a near-interface N DB (backed by 2 Si) in the SiO2/Si3N4 stack (d_int = 2.9 Å (in a-Si3N4, from interface #2)) was studied in DFT (r2SCAN) (remark: one site in one model; the same calculation in HSE06 missed its lab check), where its transition level above valence band of amorphous Si3N4 (0/-1) equals 0.74 eV.